Computed values

[DFT-PBEsol] Sc2PBi (P63/mmc), at 2 GPa: DOS near E_F (about ±0.2 eV) = 0.650 states/eV per atom
[DFT-r2SCAN] trigonal Ga₆N₅As (P31m): E_f = -0.46 eV/atom
[DFT-r2SCAN] Hf2ZrIr6Pt3 (C2/m), -0.75% biaxial strain in the (001) plane: atomic volume = 15.4 A^3/atom
[DFT-r2SCAN] monoclinic CdInGaSe₂Te₂ (C2), under uniaxial strain of -2.4% in the [001] direction: largest In–ligand distance in the first coordination shell = 2.796 Å, average transverse strain = 0.854 %
[DFT-r2SCAN] monoclinic AgAuSnO₂ (C2/c): electron effective mass = 0.45 m_e
[DFT-HSE06] double perovskite Cs₂NaYI₆ (Fm3̄m): atomic volume = 46.8 A^3/atom
[DFT-r2SCAN] rhombohedral Cd₄MgS₃Te₂ (R3m): hole effective mass m_h* harmonically averaged over directions = 0.291 m_e
[DFT-PBEsol] rhombohedral Sr₃CaRh₆Mg₂ (R3m) (remark: doubtful: the average over energy may be far from the value at the Fermi level itself, and can even change the other way): DOS near E_F (about ±0.4 eV) = 0.943 states/eV per atom